First-principles data

* Te2As2S, Nb substituting for Te (site 1 of 2) in a sheet, 1 in 12: PBEsol (remark: doubtful) calculated E_gap (HOMO-LUMO) 0.000 eV
* Ta2RuSi2 in C2/m, As substituting for Si, 1 in 12: rev-vdW-DF2 calculated E_gap (HOMO-LUMO) 0.000 eV